Compound  Symmetry  Functional  Phonon free energy at 50 K [meV per atom]  Phonon free energy at 100 K [meV per atom]  Phonon free energy at 200 K [meV per atom]  Phonon free energy at 298 K [meV per atom]  Phonon free energy at 600 K [meV per atom]  Phonon free energy at 1000 K [meV per atom]
Ba3YRu2O9  P63/mmc  DFT (r2SCAN)  55  52  39  17  -87  -281
rammelsbergite (NiAs2)  Pnnm, no. 58  DFT (r2SCAN)  37  34  20  -5  -124  -341
AuPO4  C2/c  DFT (r2SCAN)  90  88  79  64  -14  -168
BaO  P63/mmc  r2SCAN+rVV10  32  28  7  -23  -160  -401